Q: What does transition-state theory on rev-vdW-DF2//r2SCAN+rVV10 (no better than guessing on published processes) give for the initial uptake of bis(ethylcyclopentadienyl)ruthenium after the inhibitor 3-hexyne (100 Pa; a full layer wherever it stays) on bare Mo(110) versus methylated amorphous SiO2 (a model of SiOCH), with 2.8 Si-CH3 and 1.4 OH per nm² (precursor at 10 Pa) (remark: this method missed its lab check on sticking probabilities; first steps on ideal surfaces, not a film's selectivity; one patch of a glass that a learned potential made; the slab may have a lower form; this approach missed its lab check on selectivity; uptake on Mo(110) is rough; uptake on SiOCH may be too high)?
A: The log10[uptake rate on Mo(110) / uptake rate on SiOCH] at 250 °C is 0.5 and the log10[uptake rate on Mo(110) / uptake rate on SiOCH] at 350 °C is -0.3.